{"compound": "a 3-layer stack of WS2 in AbA BcB CaC stacking", "system": "sites lettered from the bottom, anions in capitals, doped by two symmetric gates, carriers at 300 K, atoms held fixed", "method": "r2SCAN+rVV10", "remark": "not checked against measurements", "fraction of free carriers localised on layer 1 from the bottom at a hole concentration of 3×10¹³ cm⁻²": 0.21, "fraction of free carriers localised on layer 2 from the bottom at a hole concentration of 3×10¹³ cm⁻²": 0.49, "fraction of free carriers localised on layer 3 from the bottom at a hole concentration of 3×10¹³ cm⁻²": 0.30, "fraction of free carriers localised on layer 1 from the bottom at a hole concentration of 1×10¹³ cm⁻²": 0.18, "fraction of free carriers localised on layer 2 from the bottom at a hole concentration of 1×10¹³ cm⁻²": 0.54, "fraction of free carriers localised on layer 3 from the bottom at a hole concentration of 1×10¹³ cm⁻²": 0.28}